DFT results

rock-salt TiC [Fm-3m] | vdW-DF-cx (remark: without LO-TO splitting) | highest-frequency Γ mode without LO–TO splitting 538 cm-1
MgHg4S5 [I-4], +3% uniaxial strain along [110] | RPBE+D3 | theoretical direct band gap 0.316 eV
AlGa2P3 [No. 119], biaxial ε_∥ = +1%, (110) plane | HSE06@PBE | theoretical direct band gap 2.512 eV
GeSb2Se2Te2, freestanding sheet, +1.5% uniaxial strain along the shortest lattice vector | rVV10 | average nearest-neighbor distance ⟨d_NN⟩ 2.899 Å | distance between the outermost atomic planes 10.97 Å | minimum distance from Se to its nearest neighbors 2.684 Å | longest Se–X distance (X = first-shell neighbor) 2.876 Å | in-plane transverse strain -0.455 %
lithium metagallate [No. 123], ε_[001] = +0.8%, uniaxial | LDA | lowest Γ-point phonon frequency excluding acoustic modes (imaginary reported as negative) 160.6 cm-1
Br6Mg2Sn, freestanding sheet, strained -0.8% along both in-plane axes | PBEsol | E_strain 0.834 meV atom⁻¹ | mean in-plane stress (σ_xx + σ_yy)/2 (negative in compression) -0.298 N/m
AsBr6Cs2Rb [No. 225], biaxial ε_∥ = +1.5%, (001) plane | r2SCAN | theoretical E_g 3.17 eV
AuCa2N [No. 225] | r2SCAN | lattice parameter a 6.716 Å | density 6.385 g/cm³ | average nearest-neighbor distance ⟨d_NN⟩ 2.908 Å | minimum distance from Ca to its nearest neighbors 2.908 Å | longest Ca–X distance (X = first-shell neighbor) 2.908 Å
Bi2PdPtSc2 [No. 160] | SevenNet-0 (machine-learned potential) | heat of formation -0.90 eV/atom
selenium disulphide [No. 5], biaxial ε_∥ = +2%, (010) plane | r²SCAN+rVV10 | E_strain 4.013 meV atom⁻¹ | mean biaxial stress (tension positive) 1.255 GPa
BiSb3Se6, sheet, +1.5% biaxial strain in its plane | revPBE | CBM depth below vacuum 4.95 eV
ClNZr2 [No. 187], biaxial ε_∥ = +2.4%, (0001) plane | PBE | volume 15.8 Å³/atom
H2InFeSe4 [Pm] | PBE+U | average DOS within approximately ±0.4 eV of the Fermi level 0.307 states/eV per atom
Ge3S2Te [P-3m1] | PET-MAD-S 1.6 (machine-learned potential) | bulk modulus B 59 GPa
Ca2O6RuTa [No. 87] | PBE | density 6.265 g/cm³ | average nearest-neighbor distance ⟨d_NN⟩ 2.085 Å | lattice parameter a 5.513 Å | c-axis length 7.991 Å | average Ru-site bond length (6 nearest neighbors) 2.029 Å
Fe5Mn3 [No. 35] | MACE-MPA-0 (machine-learned potential) | lowest Γ-point phonon frequency excluding acoustic modes (imaginary reported as negative) 46.68 cm-1